Within r2SCAN, Ba₂K₃N in P-3m1 is found to have a polarization contrast in reflectance at 633 nm of 27 points, an imaginary part of the interband dielectric function averaged over 800–2500 nm of 8.5, a spectrally averaged (700–1350 nm) volume-normalised absorption of a small nanosphere in water of 42.4 μm² per μm³ and a spectrally averaged (400–700 nm) volume-normalised absorption of a small nanosphere in water of 29.2 μm² per μm³.